Simulation summary

| Compound | Space group | Theory | ρ [g/cc] | Decomposition energy (negative if stable) [meV atom⁻¹] | E_coh per atom [eV/atom] | DOS at the Fermi level [per eV per atom] |
|---|---|---|---|---|---|---|
| NaCo2O4 | Pmmn | r2SCAN meta-GGA | 4.60 | 22 | 4.56 | 0.27 |
| vanadium rhenium boride VReB2 | I41md | DFT (PBE) | 11.29 | 20 | 7.01 | 0.40 |